Computed values

Q: What does PW91 give for ScAuGe (space group P63mc) (remark: doubtful: it includes the strain energy of another functional's geometry)?
A: The formation energy is -0.75 eV atom⁻¹.

Q: What does MACE-MPA-0+D3(BJ) (machine-learned potential) give for Rb3Ge3Br2ClI6 (space group Cm) (under biaxial strain of +1.5% in the (001) plane, other dimensions fixed)?
A: The ΔE vs. the undeformed cell is 1.641 meV per atom and the average of the two in-plane principal stresses (tension taken as positive) is 0.425 GPa.